First-principles data

A C atom (in C2H5OSb; bonded to 2 H, O and C) of the adsorbed product of the step O-H* + O-Sb(OEt)2* → (O)2Sb(OEt)* + EtOH (earlier: Sb(OEt)3 binds at O-H and loses OEt as EtOH) on amorphous SiO2 with 4.1 OH per nm² (coverage 0.69 per nm²) was studied in r2SCAN on r2SCAN+rVV10 geometries (remark: one small patch, and a learned potential made the glass; the surface is metastable, as it has a lower form; the product may have lower forms; less sure, as electrons probably drifted into a level that the hole pulls down), where its Bader charge on C in the core-hole state, including the charge of the hole equals -0.56 e and its adsorbate's uptake of Bader electrons in response to core ionisation (overstates the charge transfer) equals 0.11. A C atom (bonded to H, 2 C and Ru, and to Hf of the surface; one of 2 alike) of intact adsorbed Ru(EtCp)2 on clean monoclinic HfO2(001) slab (surface coverage 0.95 nm⁻²) was studied in r2SCAN on r2SCAN+rVV10 geometries (remark: the surface is metastable, as it has a lower form; partly dissociated, with a bond stretched by over 18%; a bond of the surface opens), where its atoms-in-molecules (AIM) charge on C in the ground state equals -0.34 e, its Bader charge on C in the core-hole state, including the charge of the hole equals -1.34 e, its adsorbate's uptake of Bader electrons in response to core ionisation (overstates the charge transfer) equals 0.21 and its highest minus lowest initial-state C 1s core-level shift (CLS) among like atoms equals 0.23 eV. Within r2SCAN on r2SCAN+rVV10 geometries, a C atom (in C2H6N; bonded to 3 H and N; 1.7 Å above the adsorbate-free surface's top heavy atom) of reacted Ti(NMe2)4 (split into C6H18N3Ti (on N and Si) and C2H6N (on Si)) on beta-Si3N4 (0001) (clean surface) (surface coverage 0.67 nm⁻²) (remark: the surface is metastable, as it has a lower form; other products may be lower) is found to have an atoms-in-molecules (AIM) charge on C in the ground state of 0.33 e, a Bader charge on C in the core-hole state, including the charge of the hole of -0.78 e and an adsorbate's uptake of Bader electrons in response to core ionisation (overstates the charge transfer) of 0.15. Within r2SCAN on r2SCAN+rVV10 geometries, a C atom (in a molecule with no bond to the surface; bonded to N and 2 C; C-N 1.36 Å, C-C 1.40 to 1.41 Å) of intact adsorbed benzotriazole on hydroxylated α-Al2O3(0001) slab carrying 15.3 bridging OH groups per square nanometer of surface (surface coverage 0.73 nm⁻²) is found to have an atoms-in-molecules (AIM) charge on C in the ground state of 0.35 e, a Bader charge on C in the core-hole state, including the charge of the hole of -0.80 e and an adsorbate's uptake of Bader electrons in response to core ionisation (overstates the charge transfer) of 0.09. Within r2SCAN on r2SCAN+rVV10 geometries, a C atom (bonded to 3 H and N; the higher in binding energy of 2 such) of intact adsorbed SiMe3(NMe2) on non-passivated (11-20) surface of 4H-SiC (surface coverage 0.93 nm⁻²) (remark: at best metastable, as a reacted form is lower) is found to have an atoms-in-molecules (AIM) charge on C in the ground state of 0.27 e, a Bader charge on C in the core-hole state, including the charge of the hole of -0.83 e and an adsorbate's uptake of Bader electrons in response to core ionisation (overstates the charge transfer) of 0.17. A C atom (in C3H7O; bonded to 3 H and C; one of 2 alike) of the adsorbed product of the step Ti(OiPr)4 → Ti(OiPr)3* + OiPr* on adsorbate-free wurtzite-type ZnO(10-10) (surface coverage 0.75 nm⁻²) was studied in r2SCAN on r2SCAN+rVV10 geometries (remark: the product may have lower forms), where its atoms-in-molecules (AIM) charge on C in the ground state equals -0.01 e, its Bader charge on C in the core-hole state, including the charge of the hole equals -1.12 e, its adsorbate's uptake of Bader electrons in response to core ionisation (overstates the charge transfer) equals 0.15 and its highest minus lowest initial-state C 1s core-level shift (CLS) among like atoms equals 0.09 eV. A C atom (bonded to 3 H and C) of intact adsorbed (1,5-cyclooctadiene)(ethylcyclopentadienyl)iridium on bare Ir(111) (coverage 0.63 per nm²) was studied in r2SCAN on r2SCAN+rVV10 geometries (remark: partly dissociated, with a bond stretched by over 18%), where its atoms-in-molecules (AIM) charge on C in the ground state equals 0.06 e. A C atom (in C7H13N2Ti; bonded to H, 2 C and Ti; one of 5 alike) of the adsorbed product of the step N-Ti(C5H5)(NMe2)2* + NH3 → N-Ti(C5H5)(NH2)(NMe2)* + HNMe2 (earlier: TiCp(NMe2)3 binds at N-H and loses NMe2 as HNMe2) on TiN(111), with a full layer of NH in the places of the next N (coverage 1.08 per nm²) was studied in r2SCAN on r2SCAN+rVV10 geometries (remark: an idealized termination; the product may have lower forms), where its atoms-in-molecules (AIM) charge on C in the ground state equals -0.13 e and its highest minus lowest initial-state C 1s core-level shift (CLS) among like atoms equals 0.15 eV. A C atom (in C6H16NSi; bonded to H, N and 2 C; one of 2 alike) of reacted SiH3(NiPr2) (split into C6H16ClNSi (with Cl from the slab, with no bond to the surface) and H (on Ge)) on Si0.5Ge0.5(100)-(2×1), with one Cl on each dimer atom (coverage 0.82 per nm²) was studied in r2SCAN on r2SCAN+rVV10 geometries (remark: one random arrangement of the alloy; other products may be lower), where its atoms-in-molecules (AIM) charge on C in the ground state equals 0.41 e, its Bader charge on C in the core-hole state, including the charge of the hole equals -0.70 e and its adsorbate's uptake of Bader electrons in response to core ionisation (overstates the charge transfer) equals 0.07. Within r2SCAN on r2SCAN+rVV10 geometries, a C atom (bonded to 2 H and 2 C) of intact adsorbed (3-dimethylaminopropyl)dimethylindium on Cu(111) (clean surface) (surface coverage 1.14 nm⁻²) (remark: partly dissociated, with a bond stretched by over 18%; at best metastable, as a reacted form is lower) is found to have an atoms-in-molecules (AIM) charge on C in the ground state of 0.07 e, a Bader charge on C in the core-hole state, including the charge of the hole of -1.07 e and an adsorbate's uptake of Bader electrons in response to core ionisation (overstates the charge transfer) of 0.51. A C atom (in C4H10GaO3; bonded to 3 H and C) of the adsorbed product of the step O-GaEt2* + O3 → O-GaEt(CH2CH2-OOOH)* (earlier: GaEt3 binds at O-H and loses Et as C2H6) on (010)-oriented β-Ga2O3 with a hydroxylated surface (terminal OH: 5.8 × 10¹⁴ cm⁻², bridging OH: 5.8 × 10¹⁴ cm⁻²) (surface coverage 0.73 nm⁻²) was studied in r2SCAN on r2SCAN+rVV10 geometries (remark: the product may have lower forms), where its atoms-in-molecules (AIM) charge on C in the ground state equals 0.03 e, its Bader charge on C in the core-hole state, including the charge of the hole equals -1.08 e and its adsorbate's uptake of Bader electrons in response to core ionisation (overstates the charge transfer) equals 0.12. A C atom (bonded to N and 3 C) of intact adsorbed Ta(NtBu)(NEt2)3 on Ru(0001) (clean surface) (surface coverage 0.63 nm⁻²) was studied in r2SCAN on r2SCAN+rVV10 geometries, where its atoms-in-molecules (AIM) charge on C in the ground state equals 0.43 e, its Bader charge on C in the core-hole state, including the charge of the hole equals -0.63 e and its adsorbate's uptake of Bader electrons in response to core ionisation (overstates the charge transfer) equals 0.63.